AlN (aluminum nitride), Ge_{Al}–Ge_{Al} center, charge -1, spin 1/2, about Cs symmetry, nucleus: N with 3 Al at 1.87 to 1.91 Å and 1 Ge at 2.01 Å, 2.01 Å from the atom with the most spin, mean of 2 alike by HSE06 (remark: this charge is never the stable one) -> smallest-magnitude principal value of the ¹⁴N hyperfine tensor 58.6 MHz, principal component of A(¹⁴N) with the second-largest magnitude 58.8 MHz, ¹⁴N HFC tensor principal value of greatest magnitude 72.6 MHz, part of the ¹⁴N hyperfine constant a_iso due to core-electron spin polarization -3.57 MHz